Calculated properties

amorphous In-Ga-Zn oxide (In:Ga:Zn = 4:2:3), O atom (bonded to 2 In and 2 Ga; 3.67 Å from the defect) at interstitial H (charge -1; as a hydroxyl; nearest metals Zn at 2.3 Å, Zn at 2.5 Å, Zn at 2.7 Å, In at 2.7 Å and In at 2.8 Å) | DFT (r2SCAN) (remark: such values missed their lab check; a learned potential made the glass; it may ionize in a larger cell; metals trap two of the electrons, and in HSE06 such forms are almost never as stable as charge +1; the sign means little, as η is near 1) | nuclear quadrupole coupling constant C_Q of ¹⁷O: 2.48 MHz | quadrupolar asymmetry: 0.92
clean Ru(0001), reaction MoO2Cl2 → MoO2Cl* + Cl* at a full inhibitor layer of (dimethylamino)trimethylsilane (bound by SiMe3(NMe2) → SiC5H14N* + ½ H2; 1.9 per nm²), less one molecule per cell,, supercell area of 1.57 nm² | optB88-vdW//r²SCAN+rVV10 (remark: not checked against measurements) | adsorbed-product state energy with respect to the isolated reactants: -3.27 eV
amorphous Al2O3 with 7.2 OH per nm², reaction O-H* + MoOF4 → O-MoOF3* + HF at a full inhibitor layer of acetylacetone (enol) (bound by Hacac + OH* → C5H7O2* + H2O; 3.6 per nm²), less one molecule per cell,, 1.11 nm² cell, gas at 10 Pa | transition-state theory on HSE06-D3(BJ)//r²SCAN+rVV10 (remark: not checked against measurements; from a constrained structure, not a true saddle; one patch of a glass that a learned potential made; the slab has a lower form; the top may be a constrained point on the way into the layer; with estimated vibrations) | log10 of the net turnover frequency in s⁻¹ at 250 °C, neglecting competing reactions: 2.6 | log10 of the net turnover frequency in s⁻¹ at 400 °C, neglecting competing reactions: 1.8 | log10 of the net turnover frequency in s⁻¹ at 550 °C, neglecting competing reactions: 1.4
coherent epitaxial V film on Pd(111) | rev-vdW-DF2 (remark: the same calculation in r2SCAN+rVV10 missed its lab check on wetting; the program warned about an electronic state) | per-atom atomization energy of the first adsorbed monolayer, to free atoms and the bare substrate: 5.23 eV
w-Al0.67Sc0.33N:B with B at 8.33% of cation sites, single-domain (0001) epitaxial film, +3% biaxial strain, alloy modeled by one Al28Sc16B4N48 SQS | DFT-PBEsol (remark: the same calculation in r2SCAN+rVV10 missed its lab check; functionals disagree widely) | piezoelectric strain coefficient d33,f of a clamped thin film, normal to the film plane: 34.22 pm/V
interstitial H in non-crystalline In-Zn oxide of metal ratio In:Zn = 1:3, 153-atom supercell, sample 7, E_F at the CBM, referenced to ½H2 | DD-PBE0 (remark: a learned potential made the glass; not checked against measurements) | lowest defect formation energy over all sites, charge state +1: -1.15 eV | formation energy at the energetically preferred site for net charge -1, taking only the hydride form for the -1 state: 0.63 eV | defect formation energy at the lowest-energy site (q = -1, OH beside two trapped electrons): 0.19 eV
gas-phase ion-pair formation e⁻ + InMeBr2 → InMeBr⁺ + Br⁻ + e⁻ | ωB97M-V//ωB97X-D3(BJ) (remark: not checked against measurements) | 0 K thermochemical limit for the reaction: 6.96 eV
stack of monoclinic HfO2(010) between Mo(110) electrodes with 5.6 more O per nm², interface no. 1 | DFT (r2SCAN) (remark: one small model of the interface) | Mo-Hf bonds per unit interface area, from electrode Mo to oxide Hf: 0.9 per nm² | mean Mo-Hf bond length across the electrode/oxide interface: 3.52 Å | Mo-O bonds per unit interface area, from electrode Mo to oxide O: 27.1 per nm² | mean Mo-O bond length across the electrode/oxide interface: 2.18 Å